Simulation summary

Formula & Symmetry & Case & Functional & Remark & Formation enthalpy [eV atom⁻¹] & experimental value \\
\hline
Fe2AsBr & P-6m2 & - & PBE & doubtful: it includes the strain energy of another functional's geometry & 0.15 & - \\
A15 Cr3Si & - & - & r2SCAN & - & -0.15 & formation enthalpy = -30 kcal/mol, or -0.325 eV/atom (298 K) \\
SnPtSe4 & P-3m1 & - & r2SCAN+rVV10 & doubtful: it includes the strain energy of another functional's geometry & -0.42 & - \\
vanadium nickel silicide (VNiSi) & F-43m & - & PBEsol & - & -0.36 & - \\
TaMnGa2 & Cmmm & - & r2SCAN & doubtful: it includes the strain energy of another functional's geometry & -0.18 & - \\
GeSiO4 & P21 & - & r2SCAN & doubtful: it includes the strain energy of another functional's geometry & -2.36 & - \\
MgCdHg3Se5 & Imm2 & - & PBEsol & - & -0.47 & - \\
Hf-Ti-V-Co compound HfTiVCo9 & R3m & - & PBE & - & -0.20 & - \\
cobalt silicide (CoSi2) & Cmce & - & PBE & - & -0.37 & CoSi2 (Fm-3m): formation enthalpy = -102.9 kJ/mol \\
Y2Re4SnGeC2 & Amm2 & - & PET-OMat-S (machine-learned potential) & - & -0.15 & - \\
Co-Pt-Ni compound Co5Pt3Ni2 & P2/m & - & MACE-MPA-0 (machine-learned potential) & - & -0.05 & - \\
In3GaAs2Sb2 & Cm & - & LDA & - & -0.16 & - \\
tantalum platinum sulfide (TaPt2S6) & C2/m & - & optB88-vdW & - & -0.75 & - \\
VHfSSe3 & P3m1 & FM state & vdW-DF-cx & doubtful: it includes the strain energy of another functional's geometry & -1.12 & - \\
lanthanum zinc tin arsenide (LaZn2SnAs) & P4/nmm & - & PBEsol & - & -0.50 & - \\
platinum cobalt vanadium silicide (PtCo3V2Si2) & Pm & - & PET-OMat-S (machine-learned potential) & - & -0.30 & - \\
Mn-Pt-Co-Ni compound MnPtCoNi5 & Pmmm & - & PBEsol & - & -0.04 & - \\
Fe4AuC2P & I4/mcm & - & PBE & - & 0.43 & - \\
lead cadmium selenide (PbCdSe2) & R-3m & - & PET-MAD-S 1.6 (machine-learned potential) & - & -0.67 & - \\
Al3Ga3N4As2 & Amm2 & - & PBE+D3(BJ) & - & -0.27 & - \\
rhenium aluminum boride (Re2AlB2) & Cmmm & - & AM05 & doubtful: it includes the strain energy of another functional's geometry & -0.26 & - \\
hafnium platinum silicide (HfPt6Si6) & P6/mmm & - & PET-OMat-S (machine-learned potential) & - & -0.41 & - \\
Hf3Co3Ge2Si & P-6 & - & SevenNet-0 (machine-learned potential) & - & -0.71 & - \\
Pt-Cu compound PtCu & P63/mmc & - & PBEsol & - & -0.14 & - \\
Pr2AuO4 & I4/mmm & - & SevenNet-l3i5 (machine-learned potential) & - & -2.34 & - \\
magnesium mercury sulfide (MgHgS2) & P4/mmm & - & revPBE+D3(BJ) & - & -0.89 & - \\
Pb2Zr2N3I3 & Pmm2 & - & r2SCAN & doubtful: it includes the strain energy of another functional's geometry & -0.47 & - \\
VSSe & - & 2D form & LDA & doubtful & -0.84 & - \\
MgSiSb2 & R3m & - & r2SCAN & - & 0.03 & - \\
ZnGeN2 & P3m1 & - & revPBE & doubtful: it includes the strain energy of another functional's geometry & 0.17 & - \\
Zn-Pb compound ZnPb3 & Fm-3m & - & revPBE & - & 0.11 & - \\
ReSeS & P-3m1 & - & revTPSS & doubtful: it includes the strain energy of another functional's geometry & -0.15 & - \\